DFT results

According to ωB97M-V/C-PCM//B3LYP-D4, Si-C bond breaking by HF₂⁻ in the water-solvated Si(OH)₂F-CH₃ cluster model of a low-permittivity organosilicate (3 further explicit waters, etchant at 1 mol/L, direct path with no adduct) (remark: this method missed its lab check; the change with temperature is unreliable) has a log10 of the per-bond transition state theory rate in s⁻¹ at 80 °C in 1 M etchant of -10.8.
According to scalar-relativistic r2SCAN, an isolated pair of neutral C and Ru atoms (lowest electronic state found, spin-unrestricted) has a 2M_S at R = 0.15 Å of 2, a 2M_S at R = 0.2 Å of 0.00, a 2M_S at R = 0.25 Å of 0.00, a 2M_S at R = 0.3 Å of 0.00, a 2M_S at R = 0.35 Å of 0.00 and a 2M_S at R = 0.4 Å of 0.00.
At the HSE06 on r2SCAN+rVV10 geometries level, SrZrO₃ with the ilmenite structure (stress-free) (remark: not checked against measurements; the ilmenite-type cell's phonons weren't tested) shows a relative energy (perovskite = 0) of 278.8 meV per formula unit.
According to scalar-relativistic MP2, the C + K system (two neutral atoms in free space) (lowest electronic state found, relative to the separate atoms) (remark: not checked against measurements) has an interaction energy ΔE_int at 0.8 Å of 73.51 eV, an interaction energy ΔE_int at 0.9 Å of 43.97 eV, an interaction energy ΔE_int at 1 Å of 26.86 eV, an interaction energy ΔE_int at 1.1 Å of 16.95 eV, an interaction energy ΔE_int at 1.2 Å of 11.13 eV and an interaction energy ΔE_int at 1.3 Å of 7.605 eV.
According to PBEsol (partly with r2SCAN force constants) + T-matrix and Boltzmann transport, In replacing Sn in rutile SnO₂ [P4₂/mnm] (charge -1, no free-carrier scattering, 1e20 defects/cm³, 300 K, relaxation-time approximation) (remark: the same calculation in r2SCAN missed its lab check on dopants that give free carriers; the defect's scattering is probably a little low) has a vibrational frequency below which modes carry 50% of the phonon heat flux of 2.9 THz and a Λ_ph at 50% cumulative κ_ph of 65 nm.
At the rev-vdW-DF2//r2SCAN+rVV10 level, the etch step (*O)2Si(CH3)2 + HCl(g) → (*O)SiCl(CH3)2 + *OH (HCl breaking the Si-O back bond) on amorphous SiO2 with 4.1 Si-CH3 per nm² (at the Si that starts bonded to O at 1.64, O at 1.65, C at 1.84 and C at 1.85 Å, whose 1.65 Å bond breaks, 1.45 nm² cell) (remark: not checked against measurements; one patch of a glass that a learned potential made; one site of one small amorphous model) shows an E_ads of the reactant (negative if bound) of -0.31 eV and a reaction energy E_rxn of product formation at the best site located, referenced to infinitely separated reactants of -0.84 eV.
At the r2SCAN+rVV10 level, the band of the bend of OH bonded to Hf (one mode per cell) at the reacting site before the step (O)2HfCl2* + H2O → (O)2HfCl(OH)* + HCl (earlier: HfCl4 binds at O-H and loses Cl as HCl, then the grafted group loses Cl as HCl to another O-H) on hydroxyl-terminated monoclinic HfO₂(-111) with 2.3 terminal and 2.3 bridged OH per nm² (1.3 nm² cell) shows a contribution of the assigned motion to the band of 74 %.
At the r2SCAN+rVV10 with HSE06 band edges level, C on B's site in h-BN [P63/mmc] (remark: this method missed its lab check) shows a most positive stable charge state of 1 e and a minimum stable charge q_min of -1 e.
According to ωB97X-D3(BJ), gaseous Ru(SiH3)Cp(CO)2 has a molecular dipole moment of 4.08 D.
According to r²SCAN, a substrate-free layer, 0.64 nm thick, parallel to the (0001) plane of Ru [P6₃/mmc] (3 atomic layers, with 7.9 H atoms/nm² adsorbed in an ordered layer on the top face, 300 K, current along [1-100]) (remark: not checked against measurements) has a ballistic conductance per unit width G/W of 12.5 G₀/nm, a ballistic conductance normalised to cross-sectional area of 1.51 ×10¹⁵ S/m², a Sharvin conductance per unit area relative to the bulk value of 1.08, a fraction of bulk conductivity at the same constant scattering time of 0.845 and a ballistic conductance relative to the clean film along the same crystal direction of 0.950.
At the r2SCAN ΔSCF level, the N-As pair (N_O–As_Ge) in tetragonal GeO₂ (charge 0, atom: Ge with 1 N at 1.86 Å and 5 O at 1.90 to 1.96 Å, 1.9 Å from the defect) (remark: such values missed their lab check) shows an E_B(Ge 2p) − E_B(Ge 2p, perfect crystal) of -0.42 eV, an initial-state component of the germanium 2p XPS chemical shift, referenced to the defect-free host of -0.35 eV and a final-state contribution to the Ge 2p core-level shift relative to the perfect crystal of -0.07 eV.
According to HSE06 (relaxed in HSE06) + transition-state theory with r2SCAN prefactors, O-vacancy defect in an a-Ga-Zn-O film composition of Ga:Zn = 1:1 (atomic) (162-atom sample no. 4) (remark: a learned potential made the glass; not checked against measurements; corrected for the glass's own relaxation) has a log₁₀(D / cm² s⁻¹) at 100 °C for E_F = E_CBM, including trapping at q = 0 of -29.3, a log₁₀(D / cm² s⁻¹) at 200 °C for E_F = E_CBM, including trapping at q = 0 of -23.2, a log₁₀(D / cm² s⁻¹) at 300 °C for E_F = E_CBM, including trapping at q = 0 of -19.2 and a log₁₀(D / cm² s⁻¹) at 400 °C for E_F = E_CBM, including trapping at q = 0 of -16.3.
According to ωB97X-D3(BJ), gaseous Rh(PF3)4⁻ (singlet, anion of: tetrakis(trifluorophosphine)rhodium) has a Hirshfeld charge q(Rh) of -0.13 e and a Hirshfeld charge on each trifluorophosphine ligand of -0.22 e.
According to r2SCAN+rVV10, NbCl₅ on clean RuAl(110) (coverage 1.00 per nm², intact) (remark: this method missed its lab check; at best metastable, as a reacted form is lower in r2SCAN+rVV10) has an adsorption energy (negative if bound) of -3.98 eV.
At the optB88-vdW//r2SCAN+rVV10 level, the reaction Mo(CO)6 → Mo(CO)5* + CO at a full inhibitor layer of aniline (bound by aniline + OH* → C6H6N* + H2O; 4.5 per nm²) on amorphous Al₂O₃ with 7.2 OH/nm² (1.11 nm² cell) (remark: not checked against measurements; from a constrained structure, not a true saddle; one patch of a glass that a learned potential made; the slab has a lower form) shows a transition-state energy relative to the separated reactants of 7.26 eV and a barrier height measured from the adsorbed state of 7.73 eV.
According to r2SCAN-D4//ωB97X-D3(BJ), the gas-phase reaction e + SnF₄(AsH₃) → SnF₃(AsH₃) + F⁺ + 2e (remark: not checked against measurements) has a thermodynamic threshold energy at 0 K of 22.10 eV.
According to ωB97M-V//ωB97X-D3(BJ), the gas-phase H-loss channel [SiH₂(NCO)]⁺ → [SiH(NCO)]⁺ + H (remark: not checked against measurements) has an energy change on dissociation at 0 K of 3.75 eV.
At the r²SCAN level, an O atom (bonded to 1 In, 1 Ga and 1 Zn; 3.53 Å from the defect) at interstitial H (charge -1; as H on metal; nearest metals In at 1.9 Å, In at 1.9 Å, Zn at 2.9 Å, Ga at 3.1 Å and Zn at 3.7 Å) in a-InGaZnO₄ model prepared by cooling at 270 K/ps (remark: not checked against measurements; a learned potential made the glass; usually not the lowest form at this charge; without the cell's charged background, about 0.2 eV higher per unit of positive charge; with the core hole its sign may differ) shows an O 1s binding energy shift without final-state effects, relative to the O average in the defect-free film of -0.17 eV and an initial-state O 1s core-level binding energy shift relative to the same atom in the defect-free structure of -0.12 eV.
According to BEEF-vdW on rev-vdW-DF2 geometries, an ordered monolayer of the alkyne C20H38 (Si-H* + R-C≡CH → Si-CH=CHR*, R = octadecyl) on Si(111), with one H on each top Si atom (remark: this kind of calculation missed its lab check) has a packing density with the lowest energy per molecule among 3.13, 3.91 and 5.21 of 3.91 molecules/nm².
According to ωB97M-V//ωB97X-D3(BJ), the gas-phase dissociation SiMe3(iBu) → SiMe3 + iBu (remark: not checked against measurements) has a bond dissociation energy at 0 K of 3.87 eV.
At the r2SCAN+rVV10 level, initially bare Al(111), after adsorbing 4.8 Cl per nm² (0.83 nm² cell) (remark: a rebuilt layer, which a real surface needn't reach) shows a mean Bader charge before the modification, lifted surface Al bonded to 4 Cl of the added atoms of 0.01 e and a mean net Bader charge after modification, lifted surface Al atoms bonded to 4 added Cl atoms of 2.47 e.
At the HSE06 level, Sb replacing N in wurtzite GaN [P6₃mc] (in its lowest form at each charge) (remark: the spin is unsure; not checked against measurements) shows a charge-state transition level (+2/+1) referenced to the VBM of 0.57 eV, a pressure coefficient of the energy separation from the VBM up to the (+2/+1) level of 0 meV/GPa and a d(E_C − E_T)/dp, +2/+1 level of 38 meV/GPa.
According to rev-vdW-DF2, a single F atom adsorbed on a suspended 2H-MoS₂ monolayer (remark: such values missed their lab check) has a charge-state transition level (+1/0) referenced to the VBM of 0.47 eV, a charge-state transition level (+1/0) under the CBM of 1.25 eV, an absolute (+1/0) transition level (vacuum level = 0) of -5.69 eV, a charge-state transition level (0/−1) referenced to the VBM of 1.00 eV, a charge-state transition level (0/−1) under the CBM of 0.73 eV and an absolute (0/-1) transition level (vacuum level = 0) of -5.16 eV.
At the r2SCAN+rVV10 level, a slab model of the monoclinic Hf₀.₅Zr₀.₅O₂ (-111) surface (P21/c, free-standing, 5 cation layers) (Hf and Zr in alternate planes, with 5 H2O taken up on each face per 44 Å² cell) (remark: not checked against measurements; some molecules are loosely bound and turn easily; sensitive to the arrangement of H) shows an avg. bond length (cation layer no. 1 from the higher-vacuum-level surface) of 2.141 Å, an avg. bond length (cation layer no. 2 from the higher-vacuum-level surface) of 2.133 Å, an avg. bond length (cation layer no. 3 from the higher-vacuum-level surface) of 2.134 Å, an avg. bond length (cation layer no. 4 from the higher-vacuum-level surface) of 2.133 Å and an avg. bond length (cation layer no. 5 from the higher-vacuum-level surface) of 2.144 Å.